Relaxed structures from a DFT study of an ordered monolayer of the thiol C18H38S (R-SH → RS* + H*, R = octadecyl, H* on a surface anion) on bare monoclinic ZrO2(001)

They can include metastable forms, forms that only their symmetry keeps from distorting, and reference structures, such as a clean host or a free molecule. Many lattices were held, and may come from another functional. Learned potentials proposed many of the starting structures, and made any amorphous part.

A slab (18 C, 38 H, 16 O, 1 S and 8 Zr atoms), relaxed in rev-vdW-DF2 with the first 6 atoms held:
81
Lattice="5.1277 0 0 0 5.2321 0 0 0 54" pbc="T T F"
O 4.068 3.734 1
O 1.314 1.067 1.239
Zr 2.827 5.001 1.896
Zr 0.121 2.426 2.085
O 1.55 3.726 2.686
O 3.697 1.302 2.989
O 3.977 3.988 3.596
O 0.916 1.594 4.017
Zr 2.527 2.816 4.5
Zr 4.817 0.205 4.842
O 1.285 4.2 5.322
O 3.248 1.292 5.767
O 3.674 3.859 6.205
O 0.469 0.944 6.77
Zr 2.131 4.979 7.15
Zr 4.418 2.406 7.541
O 0.933 3.558 7.971
O 2.844 1.292 8.43
O 3.281 3.949 8.86
O 0.004 1.764 9.553
Zr 1.775 2.757 9.896
Zr 3.933 0.194 10.126
O 0.67 4.485 10.608
O 2.434 1.204 10.983
H 1.288 5.204 10.953
H 4.788 2.122 11.838
S 3.127 3.874 12.099
C 4.446 2.751 12.679
H 0.177 3.386 12.953
H 0.49 0.44 13.43
H 3.198 1.211 13.549
C 4.037 1.865 13.846
C 0.106 1.021 14.293
H 0.936 1.691 14.59
H 3.683 2.493 14.684
H 1.452 3.964 15.037
H 4.119 4.598 15.125
C 4.92 0.062 15.438
C 1.02 4.509 15.9
H 1.804 5.221 16.224
H 4.507 0.632 16.294
H 2.418 2.228 16.672
H 5.089 2.801 16.707
C 0.728 3.529 17.034
C 1.968 2.781 17.521
H 2.734 3.514 17.843
H 0.278 4.077 17.886
H 3.412 0.549 18.331
H 0.937 1.06 18.337
C 1.685 1.808 18.664
C 2.935 1.092 19.171
H 3.677 1.843 19.505
H 1.214 2.357 19.504
H 4.416 4.121 19.995
H 1.934 4.578 19.975
C 2.66 0.111 20.311
C 3.923 4.658 20.83
H 2.167 0.649 21.146
H 4.646 0.196 21.161
H 2.957 2.895 21.643
H 0.319 2.49 21.669
C 3.667 3.679 21.975
C 4.944 3.024 22.5
H 0.525 3.812 22.821
H 3.16 4.211 22.804
H 1.376 0.882 23.328
H 4.011 1.255 23.336
C 4.713 2.049 23.655
C 0.88 1.415 24.164
H 1.582 2.215 24.468
H 4.211 2.578 24.49
H 2.509 4.569 25.004
H 0.005 4.858 25.019
C 0.683 0.445 25.329
C 1.995 5.082 25.84
H 2.671 0.668 26.15
H 0.168 0.965 26.161
H 1.145 3.268 26.707
C 1.803 4.105 26.998
H 2.762 3.677 27.332
H 1.338 4.606 27.864

A slab (18 C, 38 H, 16 O, 1 S and 8 Zr atoms), relaxed in rev-vdW-DF2 with the first 6 atoms held:
81
Lattice="5.1277 0 0 0 5.2321 0 0 0 54" pbc="T T F"
O 4.068 3.734 1
O 1.314 1.067 1.239
Zr 2.827 5.001 1.896
Zr 0.121 2.426 2.085
O 1.55 3.726 2.686
O 3.697 1.302 2.989
O 3.974 3.99 3.595
O 0.913 1.601 4.014
Zr 2.52 2.827 4.503
Zr 4.814 0.211 4.84
O 1.283 4.215 5.309
O 3.24 1.297 5.78
O 3.664 3.859 6.206
O 0.467 0.953 6.753
Zr 2.129 4.995 7.15
Zr 4.379 2.379 7.542
O 0.91 3.568 7.943
O 2.847 1.254 8.465
O 3.27 3.928 8.86
O 0.035 1.714 9.503
Zr 1.666 2.902 9.87
Zr 4.035 0.131 10.115
O 0.567 4.368 10.571
O 2.513 1.324 11.042
H 2.367 1.219 12.002
H 4.751 2.273 11.963
S 3.095 4.016 12.186
C 4.441 2.934 12.793
H 0.18 3.577 13.017
H 0.477 0.623 13.567
H 3.216 1.428 13.792
C 4.076 2.09 14.008
C 0.14 1.228 14.434
H 0.989 1.888 14.7
H 3.761 2.744 14.841
H 1.465 4.16 15.189
H 4.146 4.836 15.311
C 4.963 0.292 15.601
C 1.057 4.724 16.052
H 1.859 0.194 16.356
H 4.576 0.881 16.456
H 2.445 2.448 16.844
H 5.114 3.041 16.897
C 0.766 3.764 17.205
C 2.002 3.008 17.691
H 2.774 3.736 18.008
H 0.331 4.331 18.052
H 3.436 0.771 18.501
H 0.963 1.296 18.518
C 1.717 2.04 18.84
C 2.967 1.319 19.343
H 3.715 2.068 19.668
H 1.253 2.595 19.68
H 4.449 4.35 20.165
H 1.965 4.811 20.158
C 2.696 0.343 20.488
C 3.959 4.887 21.002
H 4.686 0.423 21.332
H 2.209 0.885 21.323
H 0.351 2.711 21.835
H 2.991 3.126 21.814
C 3.704 3.906 22.146
C 4.979 3.246 22.668
H 0.565 4.031 22.989
H 3.2 4.439 22.978
H 1.398 1.094 23.485
H 4.035 1.484 23.503
C 4.745 2.271 23.822
C 0.907 1.624 24.325
H 1.617 2.416 24.633
H 4.249 2.802 24.659
H 2.515 4.755 25.14
H 0.014 5.071 25.167
C 0.704 0.647 25.482
C 2.01 0.032 25.983
H 2.695 0.84 26.3
H 0.197 1.165 26.32
H 1.146 3.449 26.833
C 1.811 4.277 27.133
H 2.767 3.838 27.462
H 1.351 4.772 28.004

A slab (18 C, 38 H, 16 O, 1 S and 8 Zr atoms), relaxed in rev-vdW-DF2 with the first 6 atoms held:
81
Lattice="5.1277 0 0 0 5.2321 0 0 0 54" pbc="T T F"
O 4.068 3.734 1
O 1.314 1.067 1.239
Zr 2.827 5.001 1.896
Zr 0.121 2.426 2.085
O 1.55 3.726 2.686
O 3.697 1.302 2.989
O 3.97 3.989 3.6
O 0.921 1.587 4.003
Zr 2.515 2.823 4.505
Zr 4.809 0.217 4.838
O 1.259 4.189 5.338
O 3.248 1.299 5.763
O 3.654 3.869 6.217
O 0.489 0.993 6.734
Zr 2.113 4.987 7.157
Zr 4.412 2.41 7.543
O 0.874 3.631 8.022
O 2.838 1.297 8.42
O 3.259 3.944 8.88
O 0.036 1.697 9.504
Zr 1.762 2.752 9.89
Zr 3.914 0.207 10.137
O 0.576 4.36 10.697
O 2.504 1.29 10.989
H 0.951 4.606 11.573
H 4.816 2.321 11.997
S 3.093 4.001 12.19
C 4.166 2.665 12.822
H 3.501 1.826 13.081
H 1.285 1.43 13.623
H 0.602 3.865 13.752
C 5.031 3.049 14.015
C 0.693 1.82 14.477
H 5.109 1.015 14.747
H 4.396 3.427 14.837
H 2.884 0.359 15.268
H 2.374 2.847 15.372
C 1.629 2.08 15.654
C 2.336 0.807 16.121
H 1.574 0.057 16.412
H 1.055 2.511 16.498
H 4.084 1.745 16.994
H 4.479 4.481 16.953
C 3.295 1.028 17.29
C 3.939 4.967 17.789
H 2.75 1.51 18.126
H 3.144 4.255 18.088
H 0.91 3.358 18.644
H 0.584 0.631 18.654
C 4.902 5.172 18.958
C 0.382 3.868 19.474
H 4.369 0.448 19.787
H 4.697 3.18 19.779
H 2.457 2.229 20.333
H 2.17 4.739 20.333
C 1.349 4.062 20.641
C 1.937 2.75 21.161
H 1.113 2.075 21.469
H 0.826 4.582 21.468
H 4.006 1.097 22.023
H 3.733 3.603 22.022
C 2.905 2.934 22.329
C 3.48 1.617 22.849
H 2.65 0.945 23.144
H 2.385 3.459 23.155
H 0.137 2.464 23.739
H 0.418 5.192 23.686
C 4.439 1.785 24.028
C 5.017 0.459 24.522
H 4.189 5.011 24.799
H 3.912 2.29 24.863
H 1.928 3.999 25.342
H 1.682 1.273 25.428
C 0.847 0.601 25.706
C 1.41 4.495 26.185
H 0.324 1.102 26.545
H 0.574 3.825 26.46
H 3.222 0.052 27.111
C 2.37 4.632 27.366
H 2.776 3.655 27.675
H 1.862 5.075 28.239

A slab (36 C, 76 H, 48 O, 2 S and 24 Zr atoms), relaxed in rev-vdW-DF2 with the first 18 atoms held:
186
Lattice="-10.2553 5.2321 0 -5.1277 -5.2321 0 0 0 54" pbc="T T F"
O -11.315 -1.499 1
O -6.187 -1.498 1
O -11.315 3.734 1
O -14.069 1.067 1.239
O -8.942 1.067 1.239
O -3.814 1.067 1.239
Zr -12.556 -0.231 1.896
Zr -7.429 -0.231 1.896
Zr -2.301 -0.231 1.896
Zr -5.007 -2.806 2.085
Zr -10.134 2.426 2.085
Zr -5.007 2.426 2.085
O -8.705 -1.506 2.686
O -3.577 -1.506 2.686
O -8.705 3.726 2.686
O -6.558 -3.93 2.989
O -11.686 1.302 2.989
O -6.558 1.302 2.989
O -11.406 -1.253 3.597
O -6.289 -1.244 3.617
O -11.416 3.992 3.598
O -4.21 -3.639 3.999
O -9.319 1.573 3.993
O -4.202 1.579 3.996
Zr -7.74 -2.419 4.516
Zr -2.625 -2.398 4.496
Zr -7.732 2.818 4.507
Zr -5.455 -5.004 4.835
Zr -10.557 0.206 4.829
Zr -5.438 0.217 4.844
O -8.988 4.205 5.309
O -9.001 -1.076 5.371
O -3.877 -1.047 5.351
O -12.121 1.308 5.743
O -7.011 -3.929 5.767
O -6.996 1.295 5.777
O -11.724 -1.366 6.215
O -1.488 -1.343 6.2
O -6.599 -1.37 6.265
O -4.645 -4.236 6.735
O -9.75 1.001 6.698
O -4.61 1.006 6.731
Zr -13.272 -0.238 7.128
Zr -8.141 -0.253 7.179
Zr -3.019 -0.258 7.193
Zr -10.996 2.411 7.463
Zr -5.84 -2.829 7.588
Zr -5.821 2.401 7.561
O -9.399 3.626 7.939
O -4.192 -1.686 8.033
O -9.448 -1.5 8.112
O -7.341 -4.006 8.445
O -12.524 1.302 8.383
O -7.411 1.283 8.438
O -12.165 -1.313 8.856
O -1.824 -1.336 8.913
O -7.032 -1.273 8.954
O -10.148 1.625 9.386
O -5.016 1.638 9.437
O -5.054 -3.557 9.596
Zr -8.554 2.765 9.79
Zr -3.29 -2.583 9.917
Zr -8.576 -2.365 10.038
Zr -11.257 0.099 10.025
Zr -1.216 0.195 10.175
Zr -6.322 0.27 10.181
O -4.472 -0.804 10.604
O -9.547 4.387 10.74
O -9.93 -1.095 10.846
O -12.785 0.971 10.943
H -14.002 -0.123 10.986
H -3.874 -0.116 11.01
O -2.644 1.268 11.023
O -7.467 1.714 11.029
H -10.568 2.105 11.856
H -5.515 -2.842 11.951
S -2.085 -1.484 12.098
S -7.233 -1.14 12.184
C -11.054 2.601 12.715
C -5.909 -2.255 12.799
H -10.082 0.171 12.983
H -5.083 -1.616 13.151
H -12.517 1.106 13.219
H -10.275 3.217 13.192
H -4.848 -4.644 13.453
H -7.243 -3.785 13.532
H -9.717 -2.181 13.705
C -11.614 1.548 13.668
C -6.39 -3.19 13.9
H -12.002 -1.187 13.876
C -10.582 0.445 13.931
C -5.259 -4.123 14.344
C -11.182 -0.827 14.531
H -4.091 0.614 14.616
H -9.774 0.823 14.584
H -11.932 2.029 14.609
C -10.145 -1.938 14.696
H -6.38 1.605 14.733
H -4.42 -3.527 14.753
H -6.757 -2.599 14.76
H -1.391 -0.542 14.926
H -9.217 3.922 14.886
H -9.298 -1.553 15.3
C -0.568 0.057 15.362
C -5.564 2.029 15.353
H -11.651 -0.603 15.51
C -4.489 0.968 15.589
H -3.421 -1.624 15.847
C -9.685 4.362 15.789
H -5.78 -0.752 15.866
H -8.594 1.878 16.024
H -3.632 1.438 16.112
H -6.127 -4.679 16.253
H -14.012 -0.28 16.273
H -6.024 2.295 16.326
H -10.999 2.718 16.262
C -4.974 -0.222 16.412
C -10.13 3.23 16.713
C -3.86 -1.204 16.773
H -8.069 -0.404 16.96
C -9.038 2.197 16.986
H -5.13 -2.908 17.18
H -10.404 0.534 17.165
H -12.994 1.511 17.175
H -3.04 -0.651 17.271
H -5.439 0.151 17.346
H -8.211 2.661 17.555
C -4.324 -2.339 17.682
C -9.554 0.966 17.73
H -10.502 3.647 17.67
H -7.544 -2.762 17.942
C -8.493 -0.113 17.94
H -9.859 -1.788 18.063
C -13.46 1.936 18.087
H -12.399 -0.602 18.397
H -14.773 0.27 18.492
H -7.649 0.309 18.52
H -4.786 -1.909 18.593
H -12.656 2.501 18.597
C -9.029 -1.353 18.654
H -9.971 1.272 18.71
C -7.966 -2.421 18.908
C -13.937 0.797 18.987
H -1.816 0.199 19.128
H -4.163 1.108 19.118
C -12.841 -0.21 19.335
H -7.121 -1.968 19.462
H -6.701 2.452 19.523
H -9.477 -1.05 19.621
C -3.361 1.609 19.695
H -9.058 3.363 19.668
H -4.108 -4.013 19.918
H -12.015 0.306 19.86
C -2.275 0.596 20.055
C -8.21 3.852 20.184
H -3.574 -1.11 20.374
H -11.451 3.281 20.384
H -6.217 0.178 20.528
C -7.135 2.806 20.479
H -6.588 -4.113 20.594
H -8.968 -3.263 20.626
H -8.524 1.17 20.733
C -2.774 -0.567 20.913
H -11.427 -1.953 21.032
H -8.626 4.238 21.135
C -1.665 -1.545 21.302
C -7.659 1.607 21.269
C -6.615 0.515 21.504
H -10.81 1.17 21.614
H -8.027 -1.132 21.74
H -13.198 1.976 21.66
H -3.245 -0.166 21.832
H -11.117 4.24 21.827
H -5.754 0.942 22.049
H -8.054 1.952 22.245
C -12.391 2.528 22.18
C -7.171 -0.683 22.273
H -6.411 -1.47 22.408
C -11.268 1.556 22.544
H -12.515 -0.199 22.898
H -2.59 -2.303 23.107
H -10.466 2.109 23.065
H -7.526 -0.382 23.273
C -11.732 0.385 23.409
H -10.902 -0.301 23.641
H -12.152 0.74 24.364

A slab (36 C, 76 H, 48 O, 2 S and 24 Zr atoms), relaxed in rev-vdW-DF2 with the first 18 atoms held:
186
Lattice="-10.2553 5.2321 0 -5.1277 -5.2321 0 0 0 54" pbc="T T F"
O -11.315 -1.499 1
O -6.187 -1.498 1
O -11.315 3.734 1
O -14.069 1.067 1.239
O -8.942 1.067 1.239
O -3.814 1.067 1.239
Zr -12.556 -0.231 1.896
Zr -7.429 -0.231 1.896
Zr -2.301 -0.231 1.896
Zr -5.007 -2.806 2.085
Zr -10.134 2.426 2.085
Zr -5.007 2.426 2.085
O -8.705 -1.506 2.686
O -3.577 -1.506 2.686
O -8.705 3.726 2.686
O -6.558 -3.93 2.989
O -11.686 1.302 2.989
O -6.558 1.302 2.989
O -6.284 -1.256 3.607
O -11.41 -1.235 3.586
O -11.409 3.988 3.603
O -4.208 -3.655 4.014
O -9.342 1.595 3.997
O -4.197 1.588 3.997
Zr -7.74 -2.408 4.514
Zr -2.6 -2.429 4.504
Zr -7.736 2.823 4.485
Zr -10.583 0.229 4.845
Zr -5.414 0.201 4.816
Zr -5.441 -5.029 4.857
O -3.849 -1.061 5.326
O -8.986 -1.02 5.32
O -8.997 4.177 5.356
O -6.981 1.281 5.701
O -7.028 -3.957 5.79
O -12.166 1.283 5.798
O -11.724 -1.366 6.161
O -1.463 -1.389 6.209
O -6.616 -1.4 6.254
O -4.635 0.947 6.714
O -9.771 1.028 6.72
O -4.686 -4.284 6.786
Zr -8.101 -0.167 7.117
Zr -13.263 -0.267 7.168
Zr -3.017 -0.299 7.155
Zr -5.791 2.436 7.471
Zr -5.957 -2.904 7.578
Zr -10.98 2.438 7.608
O -4.297 -1.723 7.942
O -9.337 -1.517 7.977
O -9.368 3.628 8.079
O -7.418 1.414 8.256
O -7.562 -3.935 8.434
O -12.577 1.264 8.513
O -12.01 -1.292 8.772
O -1.864 -1.309 8.84
O -6.948 -1.207 9.088
O -5.047 1.756 9.421
O -10.172 1.64 9.525
O -5.207 -3.667 9.606
Zr -3.502 -2.515 9.734
Zr -8.356 2.55 9.757
Zr -8.716 -2.121 9.927
Zr -11.479 0.143 10.182
Zr -5.89 0.162 10.328
Zr -1.745 0.38 10.264
O -3.814 -0.693 10.469
O -9.944 -0.874 10.871
O -7.478 1.215 10.904
O -13.175 -0.969 11.001
O -7.769 -3.379 11.142
O -12.515 1.745 11.206
H -13.792 -0.731 11.735
H -11.946 2.434 11.679
S -10.924 4.255 12.191
S -5.509 -0.308 12.739
H -6.463 2.553 12.751
H -6.943 -3.692 13.212
H -7.742 0.454 13.31
H -2.751 -0.814 13.429
C -1.709 -0.556 13.679
H -12.617 -0.43 13.685
C -6.735 0.637 13.718
C -6.447 2.136 13.773
C -6.731 -4.326 14.087
H -5.428 2.307 14.167
H -8.18 -2.029 14.334
H -8.497 2.604 14.288
H -5.698 -4.092 14.4
H -1.365 -1.237 14.476
C -7.477 2.854 14.647
H -3.465 -3.533 14.711
C -12.46 -0.856 14.696
H -6.699 0.21 14.733
H -11.425 -0.586 14.981
H -3.589 0.853 14.952
C -2.599 1.284 15.193
C -7.848 -2.428 15.313
H -9.206 -0.049 15.435
H -9.344 4.659 15.433
H -6.843 -1.997 15.481
C -13.448 -0.224 15.676
C -13.439 1.304 15.708
H -7.418 2.457 15.679
H -4.551 -1.476 15.807
H -12.411 1.668 15.902
H -9.806 -2.373 16.246
H -2.293 0.843 16.162
C -8.801 -1.938 16.403
C -8.901 -0.413 16.437
H -10.196 2.029 16.466
H -5.145 -3.787 16.613
H -7.894 0.011 16.612
H -13.239 -0.609 16.694
C -4.132 -3.369 16.771
C -4.216 -1.845 16.798
H -5.594 0.574 16.943
H -3.205 -1.421 16.952
H -10.877 -0.254 17.316
H -8.464 -2.31 17.391
C -9.86 0.149 17.484
C -9.905 1.677 17.476
H -11.2 4.153 17.502
H -8.885 2.073 17.646
H -6.166 -1.755 17.737
H -3.815 -3.737 17.767
C -5.157 -1.323 17.886
C -5.256 0.2 17.931
H -4.247 0.63 18.08
H -6.616 2.618 18.065
H -11.876 1.873 18.349
H -9.559 -0.205 18.49
C -10.856 2.269 18.514
C -10.896 3.797 18.507
H -7.08 -4.192 18.589
H -9.875 4.194 18.669
H -4.818 -1.697 18.873
H -7.206 0.295 18.871
C -6.195 0.722 19.019
C -6.285 2.247 19.057
H -12.756 -0.552 19.176
H -5.273 2.669 19.209
H -2.604 -1.259 19.397
H -10.56 1.917 19.523
C -1.585 -0.86 19.562
C -1.637 0.667 19.584
H -5.745 -4.163 19.744
H -8.084 -2.101 19.72
H -5.857 0.35 20.006
H -8.239 2.365 19.983
C -7.225 2.782 20.136
C -12.429 -0.924 20.168
H -11.414 -0.509 20.321
H -13.746 1.529 20.293
H -3.597 0.82 20.489
H -1.279 -1.227 20.562
C -7.758 -2.489 20.706
C -2.577 1.217 20.657
H -9.065 -0.042 20.849
H -6.739 -2.089 20.863
H -6.895 2.411 21.126
H -9.258 4.451 21.086
C -13.367 -0.379 21.245
C -13.424 1.148 21.283
H -4.436 -1.59 21.427
H -12.404 1.549 21.441
H -9.707 -2.362 21.637
H -2.265 0.831 21.647
C -8.689 -1.953 21.793
C -8.76 -0.427 21.843
H -7.748 -0.017 22.025
H -10.092 2.04 21.967
H -5.121 -3.922 22.196
H -13.047 -0.757 22.236
C -4.1 -3.533 22.363
C -4.126 -2.005 22.401
H -3.127 -1.597 22.626
H -10.733 -0.307 22.715
H -8.357 -2.336 22.778
C -9.724 0.104 22.905
C -9.789 1.631 22.945
H -4.825 -1.626 23.164
H -8.805 2.064 23.189
H -14.038 1.308 23.348
H -10.511 1.989 23.696
H -9.421 -0.282 23.896

A slab (36 C, 76 H, 48 O, 2 S and 24 Zr atoms), relaxed in rev-vdW-DF2 with the first 18 atoms held:
186
Lattice="-10.2553 5.2321 0 -5.1277 -5.2321 0 0 0 54" pbc="T T F"
O -11.315 -1.499 1
O -6.187 -1.498 1
O -11.315 3.734 1
O -14.069 1.067 1.239
O -8.942 1.067 1.239
O -3.814 1.067 1.239
Zr -12.556 -0.231 1.896
Zr -7.429 -0.231 1.896
Zr -2.301 -0.231 1.896
Zr -5.007 -2.806 2.085
Zr -10.134 2.426 2.085
Zr -5.007 2.426 2.085
O -8.705 -1.506 2.686
O -3.577 -1.506 2.686
O -8.705 3.726 2.686
O -6.558 -3.93 2.989
O -11.686 1.302 2.989
O -6.558 1.302 2.989
O -6.285 -1.259 3.608
O -11.413 -1.246 3.584
O -11.417 3.994 3.601
O -4.197 -3.669 3.995
O -9.329 1.584 3.976
O -4.182 1.557 3.985
Zr -7.742 -2.415 4.52
Zr -2.603 -2.433 4.502
Zr -7.742 2.822 4.49
Zr -10.567 0.221 4.825
Zr -5.421 0.199 4.824
Zr -5.447 -5.018 4.852
O -9.002 -1.051 5.34
O -3.902 -1.133 5.403
O -9.018 4.168 5.377
O -6.975 1.28 5.696
O -7.017 -3.958 5.788
O -12.143 1.281 5.765
O -11.734 -1.364 6.163
O -6.626 -1.386 6.245
O -1.468 -1.375 6.192
O -9.741 1.043 6.663
O -4.608 1 6.692
O -4.618 -4.18 6.759
Zr -8.122 -0.181 7.144
Zr -3.027 -0.3 7.158
Zr -13.249 -0.24 7.153
Zr -5.811 2.434 7.474
Zr -5.909 -2.852 7.595
Zr -10.928 2.441 7.571
O -9.396 -1.509 8.018
O -9.363 3.685 8.121
O -4.488 -1.408 8.213
O -7.441 1.445 8.245
O -7.492 -3.961 8.421
O -12.524 1.295 8.449
O -1.88 -1.355 8.772
O -12.052 -1.257 8.778
O -7.011 -1.247 8.957
O -10.079 1.588 9.406
O -5.14 -3.632 9.549
O -5.059 1.697 9.464
Zr -3.348 -2.64 9.845
Zr -8.337 2.651 9.782
Zr -8.683 -2.181 9.939
Zr -5.607 -0.169 10.056
Zr -11.37 0.161 10.169
Zr -1.65 0.311 10.18
O -3.582 -0.703 10.556
O -7.429 1.001 10.809
O -9.689 -0.778 10.88
O -7.681 -3.458 11.11
O -12.606 1.438 11.101
H -8.092 0.381 11.203
O -12.472 -1.401 11.253
S -10.355 3.806 11.418
H -4.959 0.902 11.992
H -12.807 -1.259 12.155
S -6.044 -1.338 12.236
H -14.342 0.375 12.617
C -5.229 0.208 12.831
H -10.82 -2.296 12.908
H -1.507 0.599 12.89
C -9.874 4.774 12.916
H -4.245 -0.065 13.249
H -7.135 0.985 13.472
C -0.872 0.063 13.622
H -9.311 4.097 13.583
H -11.837 -0.084 13.834
C -6.082 1.014 13.805
C -5.635 2.474 13.911
H -1.476 -0.789 13.985
H -7.355 -2.927 14.169
H -9.702 -2.699 14.215
H -4.921 -3.475 14.417
H -7.567 2.987 14.74
C -5.711 -4.175 14.751
C -11.496 -0.451 14.824
H -6.052 0.525 14.795
H -10.432 -0.161 14.898
H -12.828 2.06 14.882
C -6.502 3.259 14.898
C -6.957 -3.36 15.106
H -8.081 -0.839 15.2
H -2.617 1.207 15.507
H -5.318 -4.701 15.642
H -5.792 -1.662 15.743
C -12.36 1.761 15.841
H -11.332 2.173 15.823
H -13.338 -0.161 15.915
C -12.303 0.236 15.926
H -6.269 2.926 15.929
H -3.529 -1.049 16.024
C -6.686 -2.22 16.085
C -7.857 -1.244 16.207
H -8.828 1.367 16.159
H -8.767 -1.789 16.526
H -2.004 -0.886 16.909
H -11.884 -0.058 16.909
H -6.631 0.397 16.905
H -3.894 -3.312 17.048
C -2.882 -2.863 17.01
C -3.012 -1.342 16.961
H -6.427 -2.626 17.083
C -7.591 -0.088 17.17
C -8.697 0.966 17.184
H -4.428 1.048 17.179
H -9.684 3.583 17.165
H -9.658 0.487 17.451
H -7.467 2.608 17.875
H -12.644 2.078 17.959
C -3.912 0.756 18.117
H -2.906 1.215 18.062
C -8.423 2.121 18.147
H -4.774 -1.228 18.216
C -3.77 -0.765 18.159
H -7.45 -0.487 18.194
C -9.534 3.17 18.183
H -5.494 -4.711 18.297
H -10.397 -2.073 18.294
H -10.487 2.68 18.458
H -13.464 -0.385 18.845
H -3.248 -1.056 19.093
C -9.901 -2.362 19.243
H -8.883 -1.931 19.192
H -8.276 1.716 19.168
C -9.253 4.312 19.159
C -5.275 -5.153 19.29
H -11.226 0.069 19.349
C -4.668 1.347 19.307
H -5.681 0.906 19.359
H -6.373 -2.597 19.458
H -1.066 -0.459 19.594
H -4.072 -3.494 19.981
H -9.699 0.204 20.227
H -4.157 1.054 20.246
H -9.03 3.889 20.158
C -4.987 -4.034 20.291
C -10.726 -0.202 20.3
C -6.132 -3.033 20.447
C -10.655 -1.725 20.41
H -12.043 2.244 20.36
H -6.551 3.092 20.462
H -7.215 -0.475 20.594
H -7.046 -3.567 20.775
H -4.909 -1.373 21.098
H -10.488 2.394 21.185
H -4.758 -4.482 21.279
C -11.515 2.002 21.303
H -10.163 -2.003 21.363
C -5.822 -1.904 21.431
H -12.48 0.077 21.543
C -11.453 0.481 21.458
C -6.961 -0.897 21.587
H -8.055 1.679 21.713
H -7.872 -1.422 21.936
H -5.728 0.768 22.192
H -2.004 -1.433 22.307
H -5.579 -2.337 22.42
H -10.946 0.23 22.41
C -6.636 0.248 22.548
C -12.202 2.71 22.47
H -2.975 -2.893 22.609
C -7.781 1.249 22.692
H -8.682 0.764 23.102
H -7.514 2.084 23.358
H -11.655 2.54 23.411
H -6.38 -0.171 23.538
